Calculated properties

According to DFT (r2SCAN), NdZrIr(103) surface (#129) has a work function of 3.0 eV. According to DFT (r2SCAN), TaNb2Mo2(001) surface (#63) has a work function of 4.6 eV. At the r²SCAN+rVV10 level, Sc4TaN5(105) surface (#71) shows a work function of 2.4 eV. At the DFT (r2SCAN) level, CsCl-type TiFe(111) surface (spin polarisation off) shows a work function of 3.7 eV. At the DFT (r2SCAN) level, Ca2NiRh3(0001) surface (#166) (spin polarisation off) shows a work function of 2.5 eV. At the r²SCAN+rVV10 level, ThNi3B(010) surface (#74) (spin polarisation off) shows a work function of 4.3 eV. At the DFT (r2SCAN) level, the (112) surface of NaAu4In2 (I4/mmm) shows a work function of 4.2 eV. According to DFT (r2SCAN), MgCu5(100) surface (#216) has a work function of 4.5 eV. According to DFT (r2SCAN), CuSbSe(201) surface (#62) has a work function of 4.5 eV. At the DFT (r2SCAN) level, Y5Si4(103) surface (#92) shows a work function of 3.2 eV. According to DFT (r2SCAN), Sc5Te3(021) surface (#62) has a work function of 3.4 eV. At the DFT (r2SCAN) level, TaW3(331) surface (#225) shows a work function of 4.4 eV. At the r²SCAN+rVV10 level, the (001) surface of ScAsTe (P4/nmm) shows a work function of 5.9 eV. According to DFT (r2SCAN), Hf2CuGe4(171) surface (#63) has a work function of 4.5 eV. According to DFT (r2SCAN), Hf3ZnN(130) surface (#63) has a work function of 3.9 eV. At the DFT (r2SCAN) level, PtIn(11-20) surface (#194) shows a work function of 4.4 eV. At the DFT-PBEsol level, LiRhIn2(111) surface (#225) shows a work function of 3.6 eV. At the DFT (r2SCAN) level, the (331) surface of D03 Fe3Ga (Fm-3m) shows a work function of 4.3 eV. According to DFT (r2SCAN), the (331) surface of Zr5N2 (C2/c) has a work function of 3.1 eV. At the r²SCAN+rVV10 level, MgNiIr(121) surface (#74) shows a work function of 4.5 eV. According to DFT (r2SCAN), ScHf3O(211) surface (#221) has a work function of 3.6 eV. At the DFT (r2SCAN) level, Hf3Ti2Sb3(10-11) surface (#193) shows a work function of 3.7 eV. At the DFT (r2SCAN) level, Heusler LiAg2Sn(331) surface (#225) shows a work function of 3.9 eV. According to DFT (r2SCAN), Mg2Ag5Sn(041) surface (#55) has a work function of 4.2 eV.